At the r2SCAN+U level, Fe11Ga13O32 (space group P-1) shows a me* at 2° from a of 1.8 m₀ and an electron effective mass m* along a direction tilted 5° from the reciprocal axis b* of 26 m₀.

At the r2SCAN+U level, Sr3Cr2O8 (space group P1) shows an electron effective mass at 17° from [1−10] of 4.8 m₀, an electron effective mass at 15° from [11−1] of 9.0 m₀ and an electron effective mass at 8° from [101] of 12 m₀.

At the r2SCAN+U+rVV10 level, KNiRuCl6 (space group P312) shows a me* in the ab plane of 43 m₀.

According to r2SCAN+rVV10, C46H26Cl6 (space group P-1) has an effective mass of electrons along the crystallographic b axis of 0.082 m₀.

According to DFT (r2SCAN), RbVO2(IO3)2 (space group P-1) has a me* at 6° from a of 2.5 m₀ and an effective mass of electrons at an angle of 10° to the crystallographic b axis of 28 m₀.

At the r2SCAN+rVV10 level, C12H26Br2N2O2 (space group P-1) shows an electron effective mass at 12° from [1−10] of 0.80 m₀, an electron effective mass at 2° from [110] of 1.1 m₀ and an out-of-plane (⊥ ab) electron effective mass m* of 25 m₀.

At the DFT (r2SCAN) level, Rb3Bi(AsO4)2 (space group P-3m1) shows a me* in the ab plane of 0.33 m₀ and an effective mass of electrons along the crystallographic c axis of 2.2 m₀.

According to DFT (r2SCAN), YAg3Sc2Se6 (space group C2/m) has an effective mass of electrons along the crystallographic b axis of 1.0 m₀, an effective mass of electrons at an angle of 7° to the normal of the (100) plane of 1.1 m₀ and an electron effective mass along a direction 7° from [001] of 2.0 m₀.

According to DFT (r2SCAN), BaO2 (space group Pnma) has an effective mass of electrons along the crystallographic b axis of 0.94 m₀, an effective mass of electrons along the crystallographic c axis of 1.9 m₀ and an electron effective mass along a of 9.5 m₀.

At the r2SCAN+U+rVV10 level, C12H18Mn3N4O18 (space group P-1) shows an electron effective mass at 17° from [1−1−1] of 4.0 m₀, an electron effective mass at 15° from [111] of 7.5 m₀ and an electron effective mass at 14° from [01−1] of 28 m₀.

According to r2SCAN+rVV10, Pb2Cu10O4(SeO3)4Cl7 (space group Cm) has an effective mass of electrons along the crystallographic b axis of 2.2 m₀, an out-of-plane (⊥ ab) electron effective mass m* of 17 m₀ and an electron effective mass along a of 23 m₀.

According to DFT (r2SCAN), Cs3Li2GaMo4O16 (space group I-42d) has a me* in the ab plane of 5.8 m₀ and an effective mass of electrons along the crystallographic c axis of 2.4 m₀.